Simulation summary

crystal  system  theory  remark  stable charge across the gap of amorphous InGaZnO4 [e]
interstitial hydrogen near the interface between amorphous SiO2 and the underlying amorphous InGaZnO4  5.7 Å deep in the amorphous SiO2 measured from interface #1, number of bonds: 1 to O for charge +1 e, 1 to Si for charge -1 e  hybrid DFT (HSE06)  one site in one model; shallow levels aren't counted; its depth differs with its charge  1